Simulation summary

* AgCl (space group P42/mnm), cadmium atom occupying a silver lattice site, 1/16 substitution: optB88-vdW calculated widest gap near the Fermi level 1.039 eV, calculated gap between filled and empty levels 0.000 eV; vs lab value: undoped AgCl (phase not stated): band gap 3.2 eV (50 K)